We ran perturbation theory (r2SCAN) on Mg3CdSb4 [P2_1] (temperature: 300, bands: hse06, carriers: electrons, doping: 19) and found that its electronic relative permittivity εel provided to AMSET is 13.8.

We ran HSEsol on LiBe2GaTe4 [I-42m] and found that its magnetic moment is 0.00 μB/atom.

When Sr2Hg2Nb3O10 [I4/mmm] is calculated with r2SCAN+rVV10, the theoretical E_gap is 0.00 eV.

We ran r²SCAN on Tm3Mg11(100) [Immm] and found that its E_surf is 0.88 J m-2.